{"compound": "S", "space_group": "R-3", "observed": "density = 2.14 g/cm³ (epsilon rhombohedral (S6 rings))", "method": "optB86b-vdW", "density [g/cm3]": 2.34, "energy above the convex hull of competing phases [meV per atom]": 31}